[RPBE//r²SCAN+rVV10] Ge(001)-(2×1):H surface, apart from the reacting sites, reaction SiH3CH3(g) → SiH3* + CH3* (dissociative adsorption; SiH3 goes to the Sn atom and CH3 to the Ge atom) at the two atoms of one dimer (bare Ge and bare Sn), 2.56 nm² surface cell (remark: r2SCAN+rVV10 missed its lab check on barriers; the saddle covers only part of the step): forward reaction barrier from the adsorbed state = 1.44 eV, ETS − E(separated reactants) = 1.68 eV
[transition-state theory with Eckart tunneling on PW6B95-D3(BJ)//ωB97X-D3(BJ)] reaction of InHF2 with H2 to form InH2F and HF in the gas phase (remark: the same calculation in ωB97M-V missed its lab check on rates): log₁₀[k∞(100 °C)/(cm³ molec⁻¹ s⁻¹)] = -22.9, log₁₀[k∞(200 °C)/(cm³ molec⁻¹ s⁻¹)] = -20.5, log₁₀[k∞(300 °C)/(cm³ molec⁻¹ s⁻¹)] = -19.0, log₁₀[k∞(400 °C)/(cm³ molec⁻¹ s⁻¹)] = -17.8
[ωB97M-V with measured sublimation enthalpies] reaction Ir(CH2CHCH2)(CO)3(g) + 3/4 N2H4(g) → Ir(s) + 3/2 C2H4(g) + 3 CO(g) + H2(g) + 3/4 N2(g) (remark: this method missed its lab check): heat of reaction at 298 K (ΔH) = 0.57 eV
[HISS] wurtzite GaN (P63mc), Li on Ga's site next to Sc on Ga's site, net spin 1 μB at charge -1 and 0 μB at charge -2 (remark: from an extrapolated curve; such barriers missed their lab check, and real ones can be far lower): classical h⁺ capture barrier (CCD curve crossing, q_initial = -2) = 0.23 eV